{"compound": "Zr2Ru3PdSi3 (zirconium ruthenium palladium silicide)", "space_group": "Amm2, orthorhombic", "system": "(110) surface, 5.3 Å thick", "method": "PBEsol", "density of states within about 0.2 eV of the Fermi energy [states/eV per atom]": 0.638}
{"compound": "Ta-Nb-Ru compound TaNb2Ru5", "space_group": "Pbam, orthorhombic", "system": "(100) surface, 10.8 Å thick", "method": "HISS", "density of states within about 0.2 eV of the Fermi energy [states/eV per atom]": 0.324}
{"compound": "hcp Ca", "space_group": "P63/mmc", "system": "(0001) surface, 12.8 Å film", "method": "OFR2", "remark": "doubtful", "density of states within about 0.2 eV of the Fermi energy [states/eV per atom]": 1.357}
{"compound": "PtZn3", "space_group": "Pmmn", "system": "(100) surface, 4.4 Å film", "method": "PBEsol", "density of states within about 0.2 eV of the Fermi energy [states/eV per atom]": 0.400}
{"compound": "Co-Ag-Cu compound CoAgCu", "space_group": "C2/m, monoclinic", "system": "(110) surface, 10.1 Å thick", "method": "vdW-DF2", "density of states within about 0.2 eV of the Fermi energy [states/eV per atom]": 0.831, "spin polarisation near the Fermi level [%]": -61.02, "largest local spin magnetic moment μ_spin [μB]": 1.788}
{"compound": "ScCr2Te4 (scandium chromium telluride)", "space_group": "C2/m, monoclinic", "system": "(110) surface, 11.3 Å thick", "method": "PBEsol", "density of states within about 0.2 eV of the Fermi energy [states/eV per atom]": 0.482, "spin polarisation near the Fermi level [%]": 76.23, "largest local spin magnetic moment μ_spin [μB]": 3.468}
{"compound": "ZrTi2Se6 (zirconium titanium selenide)", "space_group": "C2/m, monoclinic", "method": "LDA", "density of states within about 0.2 eV of the Fermi energy [states/eV per atom]": 0.244}
{"compound": "Ni2SeS3", "space_group": "P-3m1", "system": "sheet, 2 layers", "method": "HISS", "density of states within about 0.2 eV of the Fermi energy [states/eV per atom]": 0.271}
{"compound": "ZrSnS2Te2", "space_group": "Pm, monoclinic", "method": "SOGGA", "density of states within about 0.2 eV of the Fermi energy [states/eV per atom]": 0.270}
{"compound": "Pd5Sn", "space_group": "C2/m", "system": "(110) surface, 10.8 Å film", "method": "WC", "density of states within about 0.2 eV of the Fermi energy [states/eV per atom]": 0.806}
{"compound": "Ba-Ag-In-Sn compound BaAg2InSn", "space_group": "Imm2, orthorhombic", "system": "(010) surface, 9.6 Å thick", "method": "r²SCAN", "density of states within about 0.2 eV of the Fermi energy [states/eV per atom]": 0.464}
{"compound": "BaMg2", "space_group": "P63/mmc", "system": "(10-10) surface, 5.7 Å film", "method": "PBEsol", "density of states within about 0.2 eV of the Fermi energy [states/eV per atom]": 1.082}